Computed values

Formula & Space group & Theory & Formation energy per atom [eV atom⁻¹] \\
\hline
Sc$_2$OsIr & Fm-3m & r2SCAN & -0.77 \\